Calculated properties

## Ti3Co2NiSi3 (Cm)
DFT (LDA) results
density of states within about 0.2 eV of the Fermi level: 0.575 states/eV per atom

## Ba2CaS3 (P-3m1, #164)
r2SCAN50 results
computed smallest direct gap: 5.904 eV